DFT results

Crystal & Space group & Case & Method & Density of states within about 0.2 eV of the Fermi level [states/eV per atom] & Drude plasma energy (mean over directions) [eV] & Resistivity times mean free path, ρλ (mean over directions) [10⁻¹⁶ Ω m²] \\
\hline
TaW3Ru2 & Cmmm & on the lattice of TaW3Ag2 & r²SCAN & 1.209 & 5.410 & 7.682 \\